Q: What does DFT-HSE06 give for Ba3Sc2O5Cl2 [I4/mmm, #139]?
A: The calculated direct gap Eg^dir is 5.45 eV.